Computed values

Si$_{0.5}$Ge$_{0.5}$(100) surface with OH bound to the Si atom and H to the Ge atom of each dimer, on alternating sides of the row, C atom (in C4F6; bonded to F and 2 C, and to Ge of the surface) of reacted hexafluorobutadiene (inserted into a surface Ge-Si bond), surface coverage 0.82 nm⁻² by PBEsol ΔSCF on r²SCAN+rVV10 geometries (remark: not checked against measurements; one random arrangement of the alloy; other products may be lower) → C 1s ΔBE relative to C bonded to 2 C and F in the isolated gas-phase C$_4$F$_6$ molecule -2.49 eV
bare Ru(0001), O atom (bonded to C and Si) of intact adsorbed (3-aminopropyl)triethoxysilane, coverage 0.63 per nm² by r²SCAN ΔSCF on r²SCAN+rVV10 geometries (remark: not checked against measurements) → initial-state part of the O 1s shift (relative to O bonded to C and Si in gaseous APTES, after adding the adsorbate-free surface's work function) 2.55 eV
amorphous gallium-zinc oxide (1:5 Ga:Zn), Zn atom (bonded to 4 O; 3.88 Å from the defect) at an O vacancy holding one H (charge -1; as H on metal; the missing O was bonded to 1 Ga and 3 Zn; nearest metals Ga at 1.6 Å, Zn at 1.8 Å, Zn at 2.1 Å, Zn at 2.7 Å and Ga at 3.2 Å) by r2SCAN (remark: not checked against measurements; a learned potential made the glass; metals trap two of the electrons, and in HSE06 such forms are almost never as stable as charge +1; without the cell's charged background, about 0.2 eV higher per unit of positive charge; with the core hole its sign may differ) → initial-state ΔBE(Zn 1s) vs. the Zn mean in the defect-free film 0.10 eV, initial-state ΔBE(Zn 1s) vs. the same atom without the defect -0.14 eV
nitrided SiO$_2$ on the (11$\bar{2}$0) face of 4H-SiC, Si atom (bonded to 4 O at 1.60 to 1.64 Å; 5.2 Å from the defect's centre; 3.5 Å into the amorphous SiO2 from the interface) at interstitial H (charge +1; at the interface) in a stack by PBEsol ΔSCF on HSE06 geometries (remark: atoms' shifts narrowly missed their lab check; one small model of the interface; the frozen core made Si's shifts 12% too large in test molecules; includes this model's interface dipole) → Si 2p BE shift (reference: mean peak position inside defect-free 4H-SiC) 3.05 eV, initial-state contribution to the Si 2p core-level shift relative to the mean line position inside defect-free 4H-SiC 1.51 eV, final-state contribution to the Si 2p core-level shift relative to the mean line inside defect-free 4H-SiC 1.54 eV
a-HfO$_2$ on a-InGaZn$_4$O$_7$, O atom (bonded to 1 Ga at 1.89 Å, 2 Zn at 2.00 to 2.02 Å and 1 Hf at 2.32 Å; 2.8 Å from the defect's centre; 0.6 Å into the amorphous InGaZn4O7 from the interface) at an O vacancy with 2 N in place of 2 O beside it (charge 0; 1.1 Å into the amorphous InGaZn4O7 from the interface) in a stack by r²SCAN ΔSCF on HSE06 geometries (remark: atoms' shifts narrowly missed their lab check; one small model of the interface; includes a wider rearrangement of the stack) → XPS binding-energy shift of O 1s from the same atom's defect-free value -0.85 eV
fluorine-terminated m-HfO$_2$(001) with a bridging F density of 7.6 nm⁻², C atom (bonded to 3 H and N; one of 8 alike) of intact adsorbed Hf(NMe2)4, surface coverage 0.95 nm⁻² by PBEsol ΔSCF on r²SCAN+rVV10 geometries (remark: not checked against measurements; one of several forms of this termination; the surface is metastable, as it has a lower form) → C 1s CLS referenced to C bonded to 3 H and N in free Hf(NMe2)4, average of 8 like atoms -0.15 eV
zinc-blende InP [F-43m], Mg on In's site next to interstitial H, charge 0, atom: Mg with 1 H at 2.06 Å and 3 P at 2.44 to 2.45 Å, part of the defect by PBEsol ΔSCF on r²SCAN geometries (remark: such values missed their lab check, which had only other elements; one k-point can split like atoms by about 0.3 eV; the frozen core may make Mg's shifts 10 to 20% too large) → Mg 2p core-level binding energy shift relative to substitutional Mg on the In site in charge state -1 0.77 eV
HfC [Fm-3m], in tension along [110], other stresses relaxed by r2SCAN (remark: past the first instability in r2SCAN) → strain energy at 17.5% tensile strain 405.7 meV atom⁻¹, strain energy at 20% tensile strain 505.4 meV atom⁻¹, strain energy at 22.5% tensile strain 609.7 meV atom⁻¹, strain energy at 25% tensile strain 717.1 meV atom⁻¹, strain energy at 27.5% tensile strain 825.9 meV atom⁻¹, strain energy at 30% tensile strain 934.6 meV atom⁻¹
GaN (wurtzite), Be content 12.5% and Ge content 12.5% of cation sites, zero stress, one Ga$_{36}$Be$_6$Ge$_6$N$_{48}$ special quasirandom structure (SQS) by LDA (remark: the same calculation in r2SCAN+rVV10 missed its lab check) → ε$_{xx}$^∞ (x ⊥ c) 5.64, optical dielectric constant along the c-axis 5.86
a-In–Ga–Zn–O with cation ratio In:Ga:Zn = 2:3:1, O atom (neighbours Ga at 1.91 Å (which has 3 O), Ga at 1.99 Å (5 O), Zn at 2.02 Å (4 O), In at 2.29 Å (5 O); 2.67 Å from the defect) at an O vacancy holding one H (charge -1; as H on metal; the missing O was bonded to 2 In, 1 Ga and 1 Zn; nearest metals In at 2.1 Å, Zn at 2.1 Å, Ga at 2.3 Å, In at 2.9 Å and Ga at 3.4 Å) by HSE06 on r²SCAN geometries (remark: such values missed their lab check; a learned potential made the glass; it may ionize in a larger cell; metals trap two of the electrons, and in HSE06 such forms are almost never as stable as charge +1) → electric quadrupole coupling constant C_Q of the O-17 nucleus -3.29 MHz, quadrupole asymmetry parameter η 0.56
amorphous Ga-Zn oxide (Ga:Zn = 1:1), O atom (bonded to 2 Ga and 1 Zn; 2.03 Å from the defect) at an O vacancy holding one H (charge +1; as H on metal; the missing O was bonded to 2 Ga and 1 Zn; nearest metals Ga at 1.8 Å, Ga at 1.9 Å, Zn at 2.6 Å, Zn at 2.9 Å and Ga at 3.3 Å) by HSE06 on r²SCAN geometries (remark: such values missed their lab check; a learned potential made the glass) → electric quadrupole coupling constant C_Q of the O-17 nucleus 5.23 MHz
amorphous indium-zinc oxide (1:1 In:Zn), In atom (with a share of the trapped electrons; neighbours O at 2.14, 2.18, 2.25 and 2.38 Å; nearest metal In at 3.00 Å; 1.71 Å from the defect) at an O vacancy with one H 2.2 Å away (charge -1; as H on metal; the missing O was bonded to 2 In and 1 Zn; the metals nearest to the vacant site are Zn at 1.7 Å, In at 1.7 Å, In at 1.9 Å, Zn at 3.1 Å and Zn at 3.5 Å) by r2SCAN (remark: not checked against measurements; a learned potential made the glass; it may ionize in a larger cell; metals trap two of the electrons, and in HSE06 such forms are almost never as stable as charge +1; without the cell's charged background, about 0.2 eV higher per unit of positive charge; with the core hole its sign may differ) → initial-state ΔBE(In 1s) vs. the In mean in the defect-free film 0.17 eV, initial-state ΔBE(In 1s) vs. the same atom without the defect 0.41 eV
an α-In2Se3-type monolayer of In2O3, in a form with sixfold metals and the middle anion centred (AbCaB), on its own relaxed lattice by LDA (remark: not checked against measurements) → relative energy with respect to the polar structure -362.59 meV per 5-atom cell
layered hexagonal (held flat) AlN with Be on 8.33% of the cation sites and Sn on 8.33% of the cation sites, stress-free, one quasi-random Al40Be4Sn4N48 cell by HSE06 on r²SCAN+rVV10 geometries (remark: not checked against measurements) → total energy relative to the wurtzite structure 252.1 meV per formula unit
C-substituted GaP (F-43m, 1.56% C occupancy on the P site, 3.9×10²⁰ cm⁻³), periodic neutral impurities, r2SCAN lattice of the undoped host, spin-orbit coupling neglected by r2SCAN (remark: not checked against measurements) → no. of itinerant holes per dopant atom 1
amorphous gallium-zinc oxide (1:2 Ga:Zn), O atom (bonded to 2 Ga and 2 Zn; 3.34 Å from the defect) at an O vacancy holding two H (charge 0; as two H on metals; the missing O was bonded to 4 Zn; nearest metals Zn at 1.6 Å, Zn at 1.8 Å, Zn at 2.3 Å, Zn at 2.6 Å and Zn at 3.4 Å) by LAK on r²SCAN geometries (remark: such values missed their lab check; a learned potential made the glass) → electric quadrupole coupling constant C_Q of the O-17 nucleus -3.29 MHz
adsorbate-free Al(111) surface, ordered monolayer of the carboxylic acid C5H10O2 (R-COOH → RCOO* + ½ H2, R = butyl), molecular coverage 3.63 nm⁻², 1 per periodic cell by rev-vdW-DF2 → n(gauche) for the tail bonds 0 per cell, mean molecule–substrate bond count 2 per molecule, mean bonding distance between oxygen in the molecule and aluminum in the surface 1.93 Å
low quartz (silicon(IV) oxide), interstitial Na atom neighboring C at the Si position, charge 0, spin 1/2, about C1 symmetry, nucleus: Si with 4 O at 1.60 to 1.65 Å, 2.69 Å from the atom with the most spin by PBEsol on HSE06 geometries (remark: the isotropic part lacks core polarization) → isotropic ²⁹Si hyperfine parameter A$_{iso}$ -18.4 MHz, anisotropic part b of the silicon-29 hyperfine interaction (where A∥ = a + 2b) -1.98 MHz
amorphous indium-gallium oxide (2:1 In:Ga), O atom (bonded to 4 In; 3.58 Å from the defect) at an O vacancy (charge 0; the missing O was bonded to 2 In and 1 Ga; nearest metals In at 1.7 Å, Ga at 1.9 Å, In at 2.4 Å, In at 3.4 Å and In at 3.4 Å) by LAK on r²SCAN geometries (remark: such values missed their lab check; a learned potential made the glass; it may ionize in a larger cell) → electric quadrupole coupling constant C_Q of the O-17 nucleus 2.63 MHz
MgSiO$_3$ in the amorphous state, reaction Mg-O + HCl → Mg-Cl + H-O of one molecule with one Mg-O bond, at one 1.88 Å bond picked for a low product, with the attacked Mg bonded to 4 O, and the leaving O to 1 Si and 2 Mg at angles of 118° and 119° to the bond, in the product by r²SCAN+rVV10 (remark: a learned potential made the glass; other bonds change too; the molecule splits at another bond first; the attacked bond doesn't fully break) → interatomic distance from the attacked Mg center to the leaving-group O 2.09 Å, distance between the attacked Mg and the Cl of the molecule 2.43 Å, distance between the Cl of the molecule and the transferred H 4.22 Å, separation between the departing oxygen and the hydrogen being transferred 0.98 Å
amorphous indium-gallium oxide (1:5 In:Ga), O atom (bonded to 3 Ga; 1.98 Å from the defect) at an O vacancy with two H 4.2 and 7.2 Å away (charge +2; as one H on metal and a hydroxyl; the missing O was bonded to 3 Ga; the metals nearest to the vacant site are Ga at 1.9 Å, Ga at 2.2 Å, Ga at 2.3 Å, Ga at 3.0 Å and Ga at 3.0 Å) by r2SCAN (remark: not checked against measurements; a learned potential made the glass; without the cell's charged background, about 0.2 eV higher per unit of positive charge; with the core hole its sign may differ) → initial-state ΔBE(O 1s) vs. the O mean in the defect-free film 0.78 eV, initial-state ΔBE(O 1s) vs. the same atom without the defect 0.46 eV
amorphous ZrF4, reaction Zr* + 4 F* + 2 SiBr4(g) → Zr vacancy + ZrF2Br2(g) + 2 SiFBr3(g) at a top Zr atom (originally bonded to 6 F), 1.39 nm² cell by HSE06-D3(BJ)//r²SCAN+rVV10 (remark: r2SCAN+rVV10 missed its lab check on which materials etch; one site of one small amorphous model) → total reaction energy per atom removed 2.16 eV
InGaZnO4 (R3m) with B on 11.1% of the In sites (1.4×10²¹ cm⁻³), crystal with Ga and Zn in separate layers, periodic array of neutral dopants, at the undoped r2SCAN lattice, site symmetry m, no spin-orbit coupling by r2SCAN (remark: not checked against measurements; another form is close in energy, and other methods may prefer it) → impurity scattering potential for electrons (rms matrix element times cell volume) at q = 0.73 Å⁻¹ and 1.51 eV from the conduction band edge 82 eV Å³
beta-gallium sesquioxide [C2/m, no. 12], C at the O position, charge -1, spin 1/2, on the O site with 3 Ga at a mean 1.87 Å, about Cs symmetry, nucleus: Ga with 6 O at 1.94 to 2.12 Å, 3.43 Å from the atom with the most spin by HSE06 (remark: the isotropic part lacks core polarization) → gallium-69 hyperfine parameter along the principal axis of weakest coupling -6.50 MHz, intermediate-magnitude principal value of the ⁶⁹Ga hyperfine tensor -7.51 MHz, ⁶⁹Ga principal hyperfine coupling constant (largest in magnitude) -7.53 MHz